First-principles data

Compound  Symmetry  Case  Method  Vibrational energy ħω of H in the fixed host (lowest of three modes) [meV]  Vibrational energy ħω of H in the fixed host (middle of three modes) [meV]  Vibrational energy ħω of H in the fixed host (highest of three modes) [meV]
niobium disilicide  P6222  interstitial H atom, lowest-energy site, H coordinated by 2 Si and 2 Nb  r2SCAN  86  137  175